1. BaCo2V2O8 [I41/acd], (110) surface, ending in half a plane of Ba2Co2 over 2 O, from the bulk band edges: HSE06 E_vac − E_CBM 2.14 eV